With r2SCAN, we obtain for CsTeF5 (Pnma) an electrons per atom (filled shells, Cs 5p) of 6.0, a band centre from the valence band top (filled shells, Cs 5p) of -5.16 eV, an electrons per atom (filled shells, Te 5s) of 1.5, a band centre from the valence band top (filled shells, Te 5s) of -7.41 eV, an electrons per atom (filled shells, Te 5p) of 1.5 and a band centre from the valence band top (filled shells, Te 5p) of -4.46 eV.